{"compound": "Ag2 La1 O6 Te1", "space_group": "P2_1/c, no. 14", "method": "r2SCAN", "calculated energy gap Eg in the insulating spin channel [eV]": 2.09}
{"compound": "Ge4 La2 Rh5", "space_group": "Fmmm, no. 69", "method": "r2SCAN", "perceptual lightness L*": 75, "CIELAB a* (+ red, − green)": -1, "colour coordinate b*": 5, "C* value in CIELAB color space": 5}
{"compound": "Y3Pd2Ga4", "space_group": "C2/m", "method": "r2SCAN", "width of the photon-energy range with hyperbolic dispersion [eV]": 0.00, "interband ε2 averaged over 800–2500 nm": 36}
{"compound": "Pt1 Ti1 Zr1", "space_group": "Imma, no. 74", "method": "r2SCAN", "density of states at the Fermi energy including spin-orbit interaction [per eV per atom]": 0.70, "E_coh with spin-orbit coupling [eV/atom]": 5.97}
{"compound": "YCo3Ga2", "space_group": "P6/mmm", "method": "r2SCAN", "electronic density of states at the Fermi level N(EF) [per eV per atom]": 0.56}
{"compound": "O9 Pu3 Tl1", "space_group": "P-1, no. 2", "method": "r2SCAN+U", "absolute difference between majority- and minority-spin VBM energies [eV]": 0.66, "width of the fully spin-polarized energy window above the CBM [eV]": 0.76}
{"compound": "orthorhombic BaSi2", "method": "r2SCAN", "average Bader volume of Ba [Å^3]": 28.9, "average Bader volume of Si [Å^3]": 29.8}
{"compound": "antiperovskite Mn3IrN", "space_group": "Pm-3m", "method": "r2SCAN", "reflectivity for light of wavelength 450 nm [%]": 54, "reflectivity for light of wavelength 550 nm [%]": 53, "reflectivity for light of wavelength 633 nm [%]": 53, "reflectivity for light of wavelength 650 nm [%]": 53}
{"compound": "BaMn2Am2O7", "space_group": "I4/mmm", "method": "r2SCAN+U", "Am 5f electron count per atom (filled states)": 6.2, "americium 5f band centre (filled states only, Fermi level at zero) [eV]": -0.95, "O 2p electron count per atom (filled states)": 5.0, "oxygen 2p band centre (filled states only, Fermi level at zero) [eV]": -3.97}
{"compound": "Co2 Ge1 V1", "space_group": "Fm-3m, no. 225", "method": "r2SCAN", "Fermi-level DOS projected onto Co 3d orbitals (per eV per Co atom)": 0.28, "Fermi-level DOS projected onto V 3d orbitals (per eV per V atom)": 2.21, "Fermi-level DOS projected onto Ge 4s orbitals (per eV per Ge atom)": 0.013, "Fermi-level DOS projected onto Ge 4p orbitals (per eV per Ge atom)": 0.071}
{"compound": "Rb2Na4P6O18·6H2O", "space_group": "P-1", "method": "r2SCAN", "mean net atomic charge of Rb from Bader analysis [e]": 0.91, "mean net atomic charge of Na from Bader analysis [e]": 0.90, "mean net atomic charge of H from Bader analysis [e]": 0.62, "mean net atomic charge of P from Bader analysis [e]": 3.85, "mean net atomic charge of O from Bader analysis [e]": -1.50}
{"compound": "Sb2 Sr2 Te1", "space_group": "I4/mmm, no. 139", "method": "r2SCAN+rVV10", "average Bader volume of Sr [Å^3]": 21.0, "average Bader volume of Sb [Å^3]": 35.9, "average Bader volume of Te [Å^3]": 51.9}
{"compound": "Rb2K3F5", "space_group": "C2/m", "method": "r2SCAN", "hole eff. mass (8° from ab-plane normal) [m_e]": 10, "hole mass along the b-axis [m_e]": 32, "hole effective mass at 8° from the a axis [m_e]": 39}
{"compound": "Br5 Cl1 Sn3", "space_group": "Cmmm, no. 65", "method": "r2SCAN+rVV10", "nearest-neighbour Sn–Cl distance [Å]": 2.82, "nearest-neighbour Sn–Br distance [Å]": 2.92}
{"compound": "Ac1 N1 O1 Sr1", "space_group": "P4/mmm, no. 123", "method": "r2SCAN shifted to the HSE06 gap", "refractive index perpendicular to the c axis at 589 nm": 2.59, "refractive index n in the crystallographic c direction at λ = 589 nm": 2.20}
{"compound": "MgZr6In", "space_group": "Pm-3", "method": "r2SCAN", "ε2 at 0.5 eV excluding the intraband (Drude) term": 136, "ε2 at 0.75 eV excluding the intraband (Drude) term": 68, "ε2 at 1 eV excluding the intraband (Drude) term": 59, "ε2 at 1.25 eV excluding the intraband (Drude) term": 43, "ε2 at 1.5 eV excluding the intraband (Drude) term": 27, "ε2 at 2 eV excluding the intraband (Drude) term": 20}
{"compound": "Ca1 Se1 Sr1 Te1", "space_group": "R3m, no. 160", "method": "r2SCAN+rVV10", "splitting of the top two valence bands [eV]": 0.00}
{"compound": "Ce1 F6 Pd1", "space_group": "P-31c, no. 163", "method": "r2SCAN", "atomic volume [Å^3/atom]": 16}
{"compound": "Al1 Ge1 Te1", "space_group": "R-3m, no. 166", "method": "r2SCAN+rVV10", "Vzz(Al) [×10²¹ V/m²]": -3.00, "asymmetry parameter η of the Al EFG tensor": 0.00, "absolute value of eQV_zz/h at the aluminum nucleus [MHz]": 10.6, "highest pure quadrupole resonance frequency of aluminum [MHz]": 3.19, "Vzz(Ge) [×10²¹ V/m²]": -6.41, "asymmetry parameter η of the Ge EFG tensor": 0.00}
{"compound": "Ge1 K2 Se4", "space_group": "P2_1/c, no. 14", "method": "r2SCAN+rVV10", "Vzz(Ge) [×10²¹ V/m²]": -8.75, "asymmetry parameter η of the Ge EFG tensor": 0.65, "absolute value of eQV_zz/h at the germanium nucleus [MHz]": 41.5, "highest pure quadrupole resonance frequency of germanium [MHz]": 6.67}
{"compound": "Al1 Ni2 Sc1 Y1", "space_group": "Imm2, no. 44", "method": "r2SCAN", "Vzz(Y) [×10²¹ V/m²]": 4.28, "asymmetry parameter η of the Y EFG tensor": 0.12, "Vzz(Sc) [×10²¹ V/m²]": -1.64, "asymmetry parameter η of the Sc EFG tensor": 0.85, "absolute value of eQV_zz/h at the scandium nucleus [MHz]": 8.71, "highest pure quadrupole resonance frequency of scandium [MHz]": 1.72}
{"compound": "PdGaF6", "space_group": "P-1", "method": "HSE06", "calculated minimum direct band gap [eV]": 2.77}
{"compound": "Mn1 Nb2 Ti1", "space_group": "I4/mmm, no. 139", "method": "r2SCAN", "nearest-neighbour Ti–Mn distance [Å]": 2.59, "nearest-neighbour Nb–Mn distance [Å]": 2.64, "NN Nb–Nb separation [Å]": 2.85}
{"compound": "C8H16CuIN4S2", "space_group": "C2/c, no. 15", "method": "r2SCAN+rVV10", "electron DOS effective mass [m_e]": 4.9, "effective density of states in the conduction band at 300 K [cm^-3]": 2.8e+20, "energy separation to the next conduction band [eV]": 0.02, "hole eff. mass [m_e]": 8.7, "density of states effective mass of holes [m_e]": 9.8, "hole effective density of states (Nv) at 300 K [cm^-3]": 7.7e+20}
{"compound": "Ca1 S4 Ti2", "space_group": "C2/m, no. 12", "method": "r2SCAN", "total magnetic moment per atom [Bohr magnetons per atom]": 0.3}
{"compound": "Ba2 Ge2 Pd1", "space_group": "C2/m, no. 12", "method": "r2SCAN", "average Bader volume of Ba [Å^3]": 29.1, "average Bader volume of Pd [Å^3]": 27.1, "average Bader volume of Ge [Å^3]": 30.0}
{"compound": "Pd1 Sr4", "space_group": "Pm-3m, no. 221", "method": "r2SCAN", "formation energy per atom [eV/atom]": -0.3}
{"compound": "K2Pt(NO2)4Br2", "space_group": "P21/c", "method": "r2SCAN + spin-orbit coupling", "VB spin splitting [meV]": 0.00, "valence-band spin-splitting coefficient α [eV Å]": 0.00, "conduction-band spin splitting [meV]": 0.00, "conduction-band spin-splitting coefficient α [eV Å]": 0.00}
{"compound": "Ac1 O6 Sb1 Zr1", "space_group": "P-31c, no. 163", "method": "r2SCAN shifted to the HSE06 gap", "static refractive index n(0)": 1.89, "electronic part of the relative permittivity (εel)": 3.57, "refractive index at a wavelength of 589 nm": 1.92, "birefringence in the long-wavelength limit": 0.060, "589 nm birefringence": 0.065, "Abbe number": 44}
{"compound": "CuCoF4", "space_group": "I4/mcm", "method": "r2SCAN+U shifted to the HSE06 gap", "static refractive index n(0)": 1.57, "electronic part of the relative permittivity (εel)": 2.47, "refractive index at a wavelength of 589 nm": 1.58, "birefringence in the long-wavelength limit": 0.029, "589 nm birefringence": 0.032, "Abbe number": 71}
{"compound": "Ga1 Sn1 Zr4", "space_group": "P4/mcc, no. 124", "method": "r2SCAN", "volume-normalized absorption cross section of a small nanosphere in water (400–700 nm) [μm²/μm³]": 16, "volume-normalized absorption cross section of a small nanosphere in water (700–1350 nm) [μm²/μm³]": 6.3}
{"compound": "Rb2MnGeBr6", "space_group": "Fm-3m", "method": "HSE06", "max abs(m) in Mn atomic spheres [Bohr magnetons]": 4.50}